First-principles data

r²SCAN+rVV10 run on Ge2Se5 [P4_12_12, #92] finished: average volume per atom = 29.9 Å³/atom
r²SCAN+rVV10 run on SnSb2O7 [C222_1, #20] finished: average volume per atom = 11.7 Å³/atom